Computed values

shorted capacitor of polar (Pca21) Hf0.5Zr0.5O2 (001) on Ti-ended TiN(111) and under W(110), 8 cation planes thick, ordered alloy, rock-salt TiN and bcc W strained to fit the film, abrupt single-domain model, polarization counted from cubic fluorite, polarized toward the top interface
functional: r2SCAN+rVV10
remark: the same calculation in HSE06 missed its lab check
n-type Schottky barrier with polarisation pointing away from the interface: 1.13 eV
electron injection barrier at the electrode to which the polarization points: 1.88 eV
Φp (P pointing away from the interface): 3.50 eV
φBp at the interface where P points from the film into the electrode: 2.75 eV

a shorted capacitor of polar (Pca21) Hf0.5Zr0.5O2 (001) between Mo(110) electrodes, 8 cation planes thick, ordered alloy, bcc Mo strained to fit the film, abrupt single-domain model, polarization counted from cubic fluorite, with 1/2 O removed and 1/2 F added for each outermost cation at its top interface, polarized away from the top interface
functional: PBEsol with a finer k-mesh on r2SCAN+rVV10 geometries
remark: the same calculation in HSE06 missed its lab check
n-type Schottky barrier with polarisation pointing away from the interface: 1.31 eV
electron injection barrier at the electrode to which the polarization points: 1.21 eV
Φp (P pointing away from the interface): 2.73 eV
φBp at the interface where P points from the film into the electrode: 2.83 eV

FE ZrO2(111) (Pca2_1) between (111)-oriented molybdenum plates with no voltage across them, 6 cation planes thick, bcc Mo strained to fit the film, abrupt single-domain model, polarization counted from cubic fluorite
functional: PBEsol with a finer k-mesh on r2SCAN+rVV10 geometries
remark: the same calculation in HSE06 missed its lab check; the electrode is strained by up to 6.8%
n-type Schottky barrier with polarisation pointing away from the interface: 0.62 eV
electron injection barrier at the electrode to which the polarization points: 0.89 eV
Φp (P pointing away from the interface): 3.22 eV
φBp at the interface where P points from the film into the electrode: 2.95 eV

short-circuited Ru(0001)/Hf0.5Zr0.5O2(111)/Ru(0001) capacitor with a polar Pca2_1 film, 6 cation planes thick, ordered alloy, hcp Ru strained to fit the film, abrupt single-domain model, polarization counted from cubic fluorite, with 1/2 O added for each outermost cation at its top interface, polarized away from the top interface
functional: LDA on r2SCAN+rVV10 geometries
remark: the same calculation in HSE06 missed its lab check
n-type Schottky barrier with polarisation pointing away from the interface: 1.94 eV
electron injection barrier at the electrode to which the polarization points: 1.72 eV
Φp (P pointing away from the interface): 2.01 eV
φBp at the interface where P points from the film into the electrode: 2.24 eV

capacitor at V = 0 (film: wurtzite AlN (0001), both electrodes: TiN (111) with Ti termination), 6 cation planes thick, rock-salt TiN strained to fit the film, abrupt single-domain model
functional: spin-polarized r2SCAN+rVV10 on geometries relaxed without spin
remark: the same calculation in HSE06 missed its lab check; the film is so thin that its interfaces distort its middle; sensitive to spin
n-type Schottky barrier with polarisation pointing away from the interface: 2.31 eV
electron injection barrier at the electrode to which the polarization points: 2.47 eV
Φp (P pointing away from the interface): 2.63 eV
φBp at the interface where P points from the film into the electrode: 2.47 eV

short-circuited TiB2(0001)/Al0.67Sc0.33N(0001)/TiB2(0001) capacitor with a wurtzite film and Ti-terminated electrodes, 8 cation planes thick, ordered alloy with zigzag chains of the rarer cation, AlB2-type TiB2 strained to fit the film, abrupt single-domain model
functional: self-consistent HSE06 on r2SCAN+rVV10 geometries
remark: the same calculation in HSE06 missed its lab check; the electrode is strained by up to 6.8%; sensitive to spin; a hybrid is unreliable in the metal
n-type Schottky barrier with polarisation pointing away from the interface: 0.90 eV
electron injection barrier at the electrode to which the polarization points: 2.21 eV
Φp (P pointing away from the interface): 3.44 eV
φBp at the interface where P points from the film into the electrode: 2.13 eV

shorted metal-ferroelectric-metal structure of Pca2_1 Hf0.5Zr0.5O2(001) with Ti-terminated TiB2(0001) as top and bottom electrodes, 8 cation planes thick, ordered alloy, AlB2-type TiB2 strained to fit the film, abrupt single-domain model, polarization counted from cubic fluorite
functional: TASK on r2SCAN+rVV10 geometries
remark: the same calculation in HSE06 missed its lab check; a band edge is near the Fermi level in r2SCAN+rVV10, so carriers may spill into the film
n-type Schottky barrier with polarisation pointing away from the interface: 0.96 eV
electron injection barrier at the electrode to which the polarization points: 0.08 eV
Φp (P pointing away from the interface): 4.36 eV
φBp at the interface where P points from the film into the electrode: 5.24 eV

a shorted capacitor of wurtzite Al0.67Sc0.33N (0001) between Pt(111) electrodes, 12 cation planes thick, ordered alloy with zigzag chains of the rarer cation, fcc Pt strained to fit the film, abrupt single-domain model
functional: TASK on r2SCAN+rVV10 geometries
remark: the same calculation in HSE06 missed its lab check
n-type Schottky barrier with polarisation pointing away from the interface: 2.34 eV
electron injection barrier at the electrode to which the polarization points: 2.69 eV
Φp (P pointing away from the interface): 1.62 eV
φBp at the interface where P points from the film into the electrode: 1.27 eV

shorted metal-ferroelectric-metal structure of Pca2_1 HfO2(001) with N-terminated NbN(111) as top and bottom electrodes, 8 cation planes thick, rock-salt NbN strained to fit the film, abrupt single-domain model, polarization counted from cubic fluorite
functional: PBEsol on r2SCAN+rVV10 geometries
remark: the same calculation in HSE06 missed its lab check; an electrode reconstructed
n-type Schottky barrier with polarisation pointing away from the interface: 2.78 eV
electron injection barrier at the electrode to which the polarization points: 3.69 eV
Φp (P pointing away from the interface): 1.71 eV
φBp at the interface where P points from the film into the electrode: 0.79 eV

MFM capacitor of tetragonal (P4mm) BaTiO3 (001) with its TiN(001) top and bottom electrodes shorted, 17 cation planes thick, ending in TiO2, rock-salt TiN strained to fit the film, abrupt single-domain model
functional: LDA on r2SCAN+rVV10 geometries
remark: the same calculation in HSE06 missed its lab check; the electrode is strained by up to 6.1%; carriers spilled into the film in r2SCAN+rVV10, so barriers and fields reflect a pinned band edge, not the interface
n-type Schottky barrier with polarisation pointing away from the interface: -0.09 eV
electron injection barrier at the electrode to which the polarization points: -0.28 eV
Φp (P pointing away from the interface): 1.86 eV
φBp at the interface where P points from the film into the electrode: 2.04 eV

a shorted capacitor of tetragonal (P4mm) BaTiO3 (001) between RuO2-ended SrRuO3(001) electrodes, 17 cation planes thick, ending in BaO, cubic perovskite SrRuO3 strained to fit the film, abrupt single-domain model, with Ca in place of all the outermost cations at its top interface, polarized away from the top interface
functional: PBEsol on r2SCAN+rVV10 geometries
remark: the same calculation in HSE06 missed its lab check; sensitive to spin; a band edge is near the Fermi level in r2SCAN+rVV10, so carriers may spill into the film
n-type Schottky barrier with polarisation pointing away from the interface: 0.79 eV
electron injection barrier at the electrode to which the polarization points: 0.08 eV
Φp (P pointing away from the interface): 1.01 eV
φBp at the interface where P points from the film into the electrode: 1.73 eV

short-circuited Ir(001)/BaTiO3(001)/Ir(001) capacitor with a tetragonal P4mm film, 16 cation planes thick, ending in TiO2 below and BaO above, fcc Ir strained to fit the film, abrupt single-domain model, polarized away from the top interface
functional: r2SCAN+rVV10
remark: the same calculation in HSE06 missed its lab check; carriers spilled into the film in r2SCAN+rVV10, so barriers and fields reflect a pinned band edge, not the interface
n-type Schottky barrier with polarisation pointing away from the interface: -0.07 eV
electron injection barrier at the electrode to which the polarization points: -0.23 eV
Φp (P pointing away from the interface): 2.29 eV
φBp at the interface where P points from the film into the electrode: 2.44 eV

short-circuited W(110)/Hf0.5Zr0.5O2(001)/W(110) capacitor with a polar Pca2_1 film, 8 cation planes thick, ordered alloy, bcc W strained to fit the film, abrupt single-domain model, polarization counted from cubic fluorite, with 1/2 O removed for each outermost cation at its top interface, polarized toward the top interface
functional: r2SCAN+rVV10
remark: the same calculation in HSE06 missed its lab check
n-type Schottky barrier with polarisation pointing away from the interface: 1.53 eV
electron injection barrier at the electrode to which the polarization points: 1.06 eV
Φp (P pointing away from the interface): 3.09 eV
φBp at the interface where P points from the film into the electrode: 3.55 eV

metal-ferroelectric-metal stack of (001)-oriented Pca2_1 Hf0.5Zr0.5O2 and Si-terminated CoSi2(001) at zero bias, 6 cation planes thick, ordered alloy, fluorite-type CoSi2 strained to fit the film, abrupt single-domain model, polarization counted from cubic fluorite
functional: PBEsol with a finer k-mesh on r2SCAN+rVV10 geometries
remark: the same calculation in HSE06 missed its lab check; the electrode is strained by up to 5.1%; the film is so thin that its interfaces distort its middle
n-type Schottky barrier with polarisation pointing away from the interface: 1.28 eV
electron injection barrier at the electrode to which the polarization points: 1.23 eV
Φp (P pointing away from the interface): 2.80 eV
φBp at the interface where P points from the film into the electrode: 2.85 eV

short-circuited ZrB2(0001)/Al0.67Sc0.33N(0001)/ZrB2(0001) capacitor with a wurtzite film and B-terminated electrodes, 8 cation planes thick, ordered alloy with zigzag chains of the rarer cation, AlB2-type ZrB2 strained to fit the film, abrupt single-domain model
functional: LDA on r2SCAN+rVV10 geometries
remark: the same calculation in HSE06 missed its lab check
n-type Schottky barrier with polarisation pointing away from the interface: 0.96 eV
electron injection barrier at the electrode to which the polarization points: 1.96 eV
Φp (P pointing away from the interface): 2.01 eV
φBp at the interface where P points from the film into the electrode: 1.02 eV

shorted MIM capacitor with a wurtzite AlN(0001) layer and LaNiO3(001) electrodes (LaO termination), 8 cation planes thick, cubic perovskite LaNiO3 strained to fit the film, abrupt single-domain model
functional: spin-polarized r2SCAN+rVV10 on geometries relaxed without spin
remark: the same calculation in HSE06 missed its lab check; an electrode reconstructed; a band edge is near the Fermi level in r2SCAN+rVV10, so carriers may spill into the film
n-type Schottky barrier with polarisation pointing away from the interface: 4.61 eV
electron injection barrier at the electrode to which the polarization points: 0.16 eV
Φp (P pointing away from the interface): 0.16 eV
φBp at the interface where P points from the film into the electrode: 4.61 eV

shorted capacitor of wurtzite Al0.67Sc0.33N (0001) on Pt(111) and under Ti-ended TiN(111), 8 cation planes thick, ordered alloy with zigzag chains of the rarer cation, fcc Pt and rock-salt TiN strained to fit the film, abrupt single-domain model, polarized away from the top interface
functional: PBEsol on r2SCAN+rVV10 geometries
remark: the same calculation in HSE06 missed its lab check; the top electrode is strained by up to 5.6%
n-type Schottky barrier with polarisation pointing away from the interface: 0.53 eV
electron injection barrier at the electrode to which the polarization points: 1.93 eV
Φp (P pointing away from the interface): 2.41 eV
φBp at the interface where P points from the film into the electrode: 1.01 eV

(001)-oriented polar orthorhombic Hf0.5Zr0.5O2 film (space group Pca2_1) between two short-circuited RuAl(110) electrodes, 8 cation planes thick, ordered alloy, CsCl-type RuAl strained to fit the film, abrupt single-domain model, polarization counted from cubic fluorite
functional: HSE06 band edges on the r2SCAN+rVV10 line-up
remark: this method missed its lab check
n-type Schottky barrier with polarisation pointing away from the interface: 2.12 eV
electron injection barrier at the electrode to which the polarization points: 1.99 eV
Φp (P pointing away from the interface): 3.65 eV
φBp at the interface where P points from the film into the electrode: 3.79 eV

short-circuited ZrB2(0001)/AlN(0001)/ZrB2(0001) capacitor with a wurtzite film and Zr-terminated electrodes, 8 cation planes thick, AlB2-type ZrB2 strained to fit the film, abrupt single-domain model
functional: PBEsol on r2SCAN+rVV10 geometries
remark: the same calculation in HSE06 missed its lab check
n-type Schottky barrier with polarisation pointing away from the interface: 0.35 eV
electron injection barrier at the electrode to which the polarization points: 2.40 eV
Φp (P pointing away from the interface): 3.93 eV
φBp at the interface where P points from the film into the electrode: 1.88 eV

short-circuited Re(0001)/HfO2(001)/Re(0001) capacitor with a polar Pca2_1 film, 8 cation planes thick, hcp Re strained to fit the film, abrupt single-domain model, polarization counted from cubic fluorite
functional: LDA on r2SCAN+rVV10 geometries
remark: the same calculation in HSE06 missed its lab check; the electrode is strained by up to 5.3%
n-type Schottky barrier with polarisation pointing away from the interface: 1.28 eV
electron injection barrier at the electrode to which the polarization points: 2.23 eV
Φp (P pointing away from the interface): 3.10 eV
φBp at the interface where P points from the film into the electrode: 2.15 eV

a shorted capacitor of wurtzite AlN (0001) between V(110) electrodes, 8 cation planes thick, bcc V strained to fit the film, abrupt single-domain model
functional: RPBE on r2SCAN+rVV10 geometries
remark: the same calculation in HSE06 missed its lab check
n-type Schottky barrier with polarisation pointing away from the interface: 1.49 eV
electron injection barrier at the electrode to which the polarization points: 2.50 eV
Φp (P pointing away from the interface): 2.88 eV
φBp at the interface where P points from the film into the electrode: 1.86 eV

wurtzite AlN(0001) capacitor with short-circuited W(110) electrodes, 6 cation planes thick, bcc W strained to fit the film, abrupt single-domain model
functional: r2SCAN+rVV10
remark: the same calculation in HSE06 missed its lab check; the film is so thin that its interfaces distort its middle
n-type Schottky barrier with polarisation pointing away from the interface: 2.08 eV
electron injection barrier at the electrode to which the polarization points: 2.97 eV
Φp (P pointing away from the interface): 2.87 eV
φBp at the interface where P points from the film into the electrode: 1.99 eV

a shorted capacitor of polar (Pca21) Hf0.5Zr0.5O2 (111) between N-ended VN(111) electrodes, 6 cation planes thick, ordered alloy, rock-salt VN strained to fit the film, abrupt single-domain model, polarization counted from cubic fluorite
functional: r2SCAN+rVV10
remark: the same calculation in HSE06 missed its lab check; the electrode is strained by up to 6.9%; an electrode reconstructed
n-type Schottky barrier with polarisation pointing away from the interface: 1.66 eV
electron injection barrier at the electrode to which the polarization points: 1.51 eV
Φp (P pointing away from the interface): 2.92 eV
φBp at the interface where P points from the film into the electrode: 3.07 eV

shorted metal-ferroelectric-metal structure of Pca2_1 Hf0.5Zr0.5O2(001) with Ti-terminated TiN(111) as top and bottom electrodes, 8 cation planes thick, ordered alloy, rock-salt TiN strained to fit the film, abrupt single-domain model, polarization counted from cubic fluorite, with 1/2 N added for each outermost cation at its top interface, polarized toward the top interface
functional: TASK on r2SCAN+rVV10 geometries
remark: the same calculation in HSE06 missed its lab check; a band edge is near the Fermi level in r2SCAN+rVV10, so carriers may spill into the film
n-type Schottky barrier with polarisation pointing away from the interface: 1.03 eV
electron injection barrier at the electrode to which the polarization points: 0.27 eV
Φp (P pointing away from the interface): 4.28 eV
φBp at the interface where P points from the film into the electrode: 5.04 eV